Calculated properties

formula, system, functional, remark, binding-energy shift of the Si 2p photoemission peak from its position in the defect-free material [eV]
diamond cubic Si, "point defect Nb_Si, charge +1, atom: Si with 3 Si at 2.42 Å and 1 Nb at 2.77 Å, 2.8 Å from the defect", HSE06 ΔSCF on r2SCAN geometries, such values missed their lab check; one k-point can split like atoms by about 0.3 eV; the frozen core may make Si's shifts 10 to 20% too large, 0.28